Computed values

Formula & Symmetry & Case & Theory & Result \\
\hline
chalcopyrite silver aluminum ditelluride & - & - & Slack's formula on r²SCAN's elastic constants & κ_lat at 300 K from Slack's equation 1.36 W/(m·K) \\
diyttrium trisulfide & R-3c, no. 167 & - & Boltzmann equation in r²SCAN & relative coherence contribution to the lattice thermal conductivity at 300 K (BTE, r2SCAN) 3.28 %; highest-to-lowest directional ratio of lattice thermal conductivity κl at 300 K obtained by solving the BTE with r2SCAN force constants 1.20; minimum over directions of the lattice thermal conductivity κl at 300 K from r2SCAN Boltzmann transport 5.51 W/(m·K); mean relative phonon linewidth at 300 K (BTE, r2SCAN) 1.58 %; r²SCAN-calculated mean κph at 300 K 5.88 W/(m·K) \\
CaZnF4 & I41/a & temperature: 300 & Boltzmann equation in the hybrid HSE06 & direction-averaged lattice thermal conductivity κ_lat at 300 K from the HSE06 phonon BTE 2.34 W/(m·K); lowest directional lattice thermal conductivity at 300 K from the Boltzmann transport equation with HSE06 2.01 W/(m·K); κL,max/κL,min at 300 K (HSE06, BTE) 1.25; phonon ⟨Γ/ω⟩ at 300 K (HSE06, BTE) 4.82 %; off-diagonal fraction κOD/κL at 300 K from phonon Boltzmann transport at the HSE06 level 24.24 % \\
tetragonal perovskite barium metatitanate & - & - & the Bethe-Salpeter equation (on r²SCAN's bands) & BSE binding energy of the lowest singlet exciton 0.302 eV; ΔEST 20.7 meV; polarization-maximized oscillator strength of the lowest bright excitonic transition 2.5 per nm³; total oscillator strength per unit volume of the lowest-energy bright exciton 1.70 per nm³; E(first non-dark singlet) − E(S1) 0.000 meV; E(first bright exciton) − E(S1) 0.000 meV \\
Rh3In2S2 shandite & - & - & r²SCAN+rVV10 & formation enthalpy -0.62 eV per atom \\
chromium(III) tantalate & I41md, no. 109 & - & r²SCAN+U & ρ_calc 7.54 g/cm3; formation energy with respect to competing phases -21 meV/atom \\
AgHg2GaSe4 & I-42m & - & HSE06 & calculated electronic band gap 0.56 eV \\
Zr2CN & R-3m, no. 166 & - & anisotropic Eliashberg theory in PBEsol & superconducting critical temperature Tc (anisotropic Migdal–Eliashberg) 1.5 K \\
In2Ga4O9 & C2/m, no. 12 & temperature: 900, bands: hse06, carriers: electrons, doping: 19 & AMSET without the carriers' screening of phonons (r²SCAN's bands fitted to HSE06's, with spin-orbit coupling) & AMSET electron drift mobility at T = 900 K 20 cm²/Vs; electron mobility μe at 900 K along the second-highest-mobility axis (AMSET) 20 cm²/Vs; polar optical phonon (POP) fraction of intrinsic electron scattering at 900 K 99 %; Fröhlich scattering rate for electrons in the pristine material at 900 K 312.9 per ps; electron drift mobility μ computed using AMSET at a carrier density of 10¹⁹ cm⁻³ and 900 K 17 cm²/Vs; σ (AMSET, ne = 10¹⁹ cm⁻³, T = 900 K) 28 S/cm \\
Ca2Ag5 & Ibam, no. 72 & (010)-oriented surface & r²SCAN & surface energy 0.73 J/m^2 \\
Al2GeS & I-42d, no. 122 & - & r²SCANh & total magnetic moment per atom 0.00 μB/atom \\
Nb5In & Cmmm, no. 65 & - & r²SCAN & total magnetic moment per atom 0.00 μB/atom \\